{"formula": "amorphous InGaZnO4 (cooled at 270 K/ps)", "case": "O atom (bonded to 3 In and 1 Ga; 2.93 Å from the defect) at an O vacancy holding one H (charge -1; as H on metal; the missing O was bonded to 2 In and 1 Ga; nearest metals Zn at 1.7 Å, In at 2.0 Å, In at 2.5 Å, Zn at 3.0 Å and Ga at 3.5 Å)", "xc": "HSE06 on r²SCAN geometries", "remark": "such values missed their lab check; a learned potential made the glass; it may ionize in a larger cell; metals trap two of the electrons, and in HSE06 such forms are almost never as stable as charge +1", "quadrupole coupling C_Q of ¹⁷O [MHz]": -1.61}
{"formula": "amorphous Ga-Zn-O with Ga:Zn = 5:1", "case": "O atom (bonded to 3 Ga; 4.00 Å from the defect) at an O vacancy (charge +2; the missing O was bonded to 3 Ga and 1 Zn; nearest metals Ga at 2.1 Å, Ga at 2.3 Å, Ga at 2.8 Å, Zn at 2.9 Å and Ga at 3.1 Å)", "xc": "r2SCAN", "remark": "such values missed their lab check; a learned potential made the glass; includes a lasting rearrangement of the glass", "quadrupole coupling C_Q of ¹⁷O [MHz]": 5.72, "field-gradient asymmetry η": 0.50}
{"formula": "amorphous 1:1:4 indium-gallium-zinc oxide", "case": "O atom (bonded to 4 Zn at 1.92 to 2.03 Å), defect-free, quenched sample 2", "xc": "r²SCAN with semicore states", "remark": "such values missed their lab check; a learned potential made the glass", "quadrupole coupling C_Q of ¹⁷O [MHz]": 1.86}
{"formula": "amorphous 3:1:2 indium-gallium-zinc oxide", "case": "O atom (neighbours In at 2.08 Å (which has 4 O), In at 2.17 Å (5 O), In at 2.33 Å (6 O), In at 2.35 Å (5 O); 2.71 Å from the defect) at an O vacancy holding one H (charge +1; as H on metal; the missing O was bonded to 3 In and 1 Ga; nearest metals In at 2.0 Å, In at 2.2 Å, In at 2.3 Å, Ga at 2.8 Å and Zn at 3.2 Å)", "xc": "HSE06 on r²SCAN geometries", "remark": "such values missed their lab check; a learned potential made the glass", "quadrupole coupling C_Q of ¹⁷O [MHz]": 5.27, "field-gradient asymmetry η": 0.29}
{"formula": "amorphous In-Ga oxide (In:Ga = 1:1)", "case": "O atom (bonded to 2 In and 2 Ga at 1.86 to 2.53 Å), defect-free, quenched sample 4", "xc": "r2SCAN", "remark": "such values missed their lab check; a learned potential made the glass", "quadrupole coupling C_Q of ¹⁷O [MHz]": 3.99, "field-gradient asymmetry η": 0.42}
{"formula": "amorphous 1:1:2 indium-gallium-zinc oxide", "case": "O atom (bonded to 1 In, 1 Ga and 1 Zn; 3.79 Å from the defect) at interstitial H (charge +1; as a hydroxyl; nearest metals In at 2.5 Å, In at 2.6 Å, Zn at 2.7 Å, In at 2.8 Å and Zn at 2.8 Å)", "xc": "LAK on r²SCAN geometries", "remark": "such values missed their lab check; a learned potential made the glass", "quadrupole coupling C_Q of ¹⁷O [MHz]": 4.83}
{"formula": "amorphous 1:3:6 indium-gallium-zinc oxide", "case": "O atom (bonded to 1 Ga and 2 Zn; 3.61 Å from the defect) at interstitial H (charge +1; as a hydroxyl; nearest metals Zn at 2.4 Å, Zn at 2.5 Å, Zn at 2.5 Å, Zn at 2.6 Å and Ga at 2.8 Å)", "xc": "HSE06 on r²SCAN geometries", "remark": "such values missed their lab check; a learned potential made the glass", "quadrupole coupling C_Q of ¹⁷O [MHz]": -4.63}
{"formula": "amorphous In-Ga-Zn oxide (In:Ga:Zn = 10:1:1)", "case": "O atom (bonded to 3 In and 1 Zn at 1.91 to 2.22 Å), defect-free, quenched sample 3", "xc": "LAK on r²SCAN geometries", "remark": "such values missed their lab check; a learned potential made the glass", "quadrupole coupling C_Q of ¹⁷O [MHz]": 1.68}
{"formula": "amorphous 1:2:1 indium-gallium-zinc oxide", "case": "O atom (bonded to 1 In and 2 Ga at 1.85 to 2.10 Å), defect-free, quenched sample 4", "xc": "HSE06 on r²SCAN geometries", "remark": "such values missed their lab check; a learned potential made the glass", "quadrupole coupling C_Q of ¹⁷O [MHz]": 5.62}
{"formula": "amorphous 5:1:3 indium-gallium-zinc oxide", "case": "O atom (bonded to 3 In; 1.51 Å from the defect) at interstitial H (charge -1; as a hydroxyl; nearest metals Zn at 2.4 Å, In at 2.6 Å, In at 2.7 Å, In at 2.7 Å and In at 2.8 Å)", "xc": "HSE06 on r²SCAN geometries", "remark": "such values missed their lab check; a learned potential made the glass; it may ionize in a larger cell; metals trap two of the electrons, and in HSE06 such forms are almost never as stable as charge +1", "quadrupole coupling C_Q of ¹⁷O [MHz]": 3.93}
{"formula": "amorphous In2O3", "case": "O atom (bonded to 3 In; to 4 In without the defect; 3.36 Å from the defect) at an O vacancy (charge 0; the missing O was bonded to 4 In; nearest metals In at 1.8 Å, In at 2.0 Å, In at 2.6 Å, In at 3.0 Å and In at 3.7 Å)", "xc": "r2SCAN", "remark": "such values missed their lab check; a learned potential made the glass; it may ionize in a larger cell", "quadrupole coupling C_Q of ¹⁷O [MHz]": 3.31, "field-gradient asymmetry η": 0.26}
{"formula": "amorphous In-Ga-O with In:Ga = 3:1", "case": "O atom (bonded to 3 In; 3.39 Å from the defect) at interstitial H (charge -1; as H on metal; nearest metals In at 1.9 Å, In at 2.0 Å, Ga at 3.0 Å, In at 3.1 Å and In at 3.4 Å)", "xc": "LAK on r²SCAN geometries", "remark": "such values missed their lab check; a learned potential made the glass; usually not the lowest form at this charge; includes a lasting rearrangement of the glass", "quadrupole coupling C_Q of ¹⁷O [MHz]": 4.34}
{"formula": "amorphous Ga2O3", "case": "O atom (bonded to 3 Ga; 2.56 Å from the defect) at interstitial H (charge -1; as a hydroxyl; nearest metals Ga at 2.0 Å, Ga at 2.5 Å, Ga at 2.5 Å, Ga at 3.1 Å and Ga at 3.7 Å)", "xc": "LAK on r²SCAN geometries", "remark": "such values missed their lab check; a learned potential made the glass; metals trap two of the electrons, and in HSE06 such forms are almost never as stable as charge +1", "quadrupole coupling C_Q of ¹⁷O [MHz]": 5.06}
{"formula": "amorphous In-Zn-O with In:Zn = 5:1", "case": "O atom (bonded to 3 In at 2.03 to 2.09 Å), defect-free, quenched sample 1", "xc": "r2SCAN", "remark": "such values missed their lab check; a learned potential made the glass", "quadrupole coupling C_Q of ¹⁷O [MHz]": 5.22, "field-gradient asymmetry η": 0.34}
{"formula": "amorphous 4:2:3 indium-gallium-zinc oxide", "case": "O atom (bonded to 4 In at 2.09 to 2.39 Å), defect-free, quenched sample 3", "xc": "HSE06 on r²SCAN geometries", "remark": "such values missed their lab check; a learned potential made the glass", "quadrupole coupling C_Q of ¹⁷O [MHz]": 2.14}
{"formula": "amorphous In-Ga-Zn oxide (In:Ga:Zn = 2:2:1)", "case": "O atom (bonded to 2 In and 1 Ga; 2.69 Å from the defect) at interstitial H (charge -1; as a hydroxyl; nearest metals Zn at 2.5 Å, Ga at 2.5 Å, In at 2.7 Å, Ga at 2.8 Å and Ga at 2.8 Å)", "xc": "LAK on r²SCAN geometries", "remark": "such values missed their lab check; a learned potential made the glass; metals trap two of the electrons, and in HSE06 such forms are almost never as stable as charge +1", "quadrupole coupling C_Q of ¹⁷O [MHz]": 5.22}
{"formula": "amorphous 1:3:2 indium-gallium-zinc oxide", "case": "O atom (bonded to 1 In, 2 Ga and 1 Zn; 2.50 Å from the defect) at an O vacancy (charge +2; the missing O was bonded to 2 In, 1 Ga and 1 Zn; nearest metals Ga at 2.1 Å, In at 2.3 Å, Zn at 2.5 Å, In at 2.7 Å and Ga at 3.6 Å)", "xc": "r2SCAN", "remark": "such values missed their lab check; a learned potential made the glass; includes a lasting rearrangement of the glass; the sign means little, as η is near 1", "quadrupole coupling C_Q of ¹⁷O [MHz]": 1.17, "field-gradient asymmetry η": 0.92}
{"formula": "amorphous 2:3:1 indium-gallium-zinc oxide", "case": "O atom (bonded to 1 In, 1 Ga and 2 Zn at 1.88 to 2.13 Å), defect-free, quenched sample 1", "xc": "LAK on r²SCAN geometries", "remark": "such values missed their lab check; a learned potential made the glass", "quadrupole coupling C_Q of ¹⁷O [MHz]": 2.72}
{"formula": "amorphous In-Ga oxide (In:Ga = 1:2)", "case": "O atom (bonded to 3 Ga; 3.77 Å from the defect) at interstitial H (charge -1; as H on metal; nearest metals In at 1.9 Å, In at 1.9 Å, Ga at 2.7 Å, Ga at 2.8 Å and Ga at 3.3 Å)", "xc": "LAK on r²SCAN geometries", "remark": "such values missed their lab check; a learned potential made the glass; usually not the lowest form at this charge", "quadrupole coupling C_Q of ¹⁷O [MHz]": 4.48}
{"formula": "amorphous 2:1:1 indium-gallium-zinc oxide", "case": "O atom (bonded to 1 In, 1 Ga and 2 Zn; 2.93 Å from the defect) at an O vacancy holding one H (charge +1; as H on metal; the missing O was bonded to 1 Ga and 2 Zn; nearest metals Ga at 1.9 Å, Zn at 2.0 Å, Zn at 2.8 Å, Zn at 3.0 Å and Zn at 3.3 Å)", "xc": "r2SCAN", "remark": "such values missed their lab check; a learned potential made the glass", "quadrupole coupling C_Q of ¹⁷O [MHz]": 1.85, "field-gradient asymmetry η": 0.66}
{"formula": "amorphous In-Zn-O with In:Zn = 1:5", "case": "O atom (bonded to 2 In and 2 Zn at 1.92 to 2.20 Å), defect-free, quenched sample 1", "xc": "r2SCAN", "remark": "such values missed their lab check; a learned potential made the glass", "quadrupole coupling C_Q of ¹⁷O [MHz]": -2.84, "field-gradient asymmetry η": 0.88}
{"formula": "amorphous 2:1:2 indium-gallium-zinc oxide", "case": "O atom (bonded to 2 In and 2 Zn; 3.53 Å from the defect) at an O vacancy (charge 0; the missing O was bonded to 3 In and 1 Ga; nearest metals Ga at 1.6 Å, In at 1.9 Å, In at 2.4 Å, In at 2.4 Å and Ga at 3.5 Å)", "xc": "LAK on r²SCAN geometries", "remark": "such values missed their lab check; a learned potential made the glass", "quadrupole coupling C_Q of ¹⁷O [MHz]": 2.09}
{"formula": "amorphous 3:1:1 indium-gallium-zinc oxide", "case": "O atom (bonded to 2 In and 1 Zn at 1.92 to 2.10 Å), defect-free, quenched sample 4", "xc": "HSE06 on r²SCAN geometries", "remark": "such values missed their lab check; a learned potential made the glass", "quadrupole coupling C_Q of ¹⁷O [MHz]": 4.68}
{"formula": "amorphous In-Zn oxide (In:Zn = 1:3)", "case": "O atom (bonded to 3 Zn; to 4 Zn without the defect; 3.09 Å from the defect) at an O vacancy (charge +2; the missing O was bonded to 4 Zn; nearest metals Zn at 2.4 Å, Zn at 2.5 Å, Zn at 2.6 Å, Zn at 2.6 Å and Zn at 3.3 Å)", "xc": "HSE06 on r²SCAN geometries", "remark": "such values missed their lab check; a learned potential made the glass; includes a lasting rearrangement of the glass", "quadrupole coupling C_Q of ¹⁷O [MHz]": 1.87}